Simulation summary

| Compound | Space group | Method | Shear modulus G [GPa] | Young's modulus [GPa] |
|---|---|---|---|---|
| MgK3P | P4/nmm | r²SCAN | 6 | 15 |